Computed values

1. α-GaN, Ag substitutional on Ga (AgGa), charge +1, spin 3/2, about C3v symmetry, nucleus: Ga with 4 N at 1.94 to 1.95 Å, 5.52 Å from the atom with the most spin, mean of 3 alike: PBEsol on HSE06 geometries ⁶⁹Ga quadrupole coupling constant 1.78 MHz, spin density integrated over the atom's Voronoi cell -0.001 electrons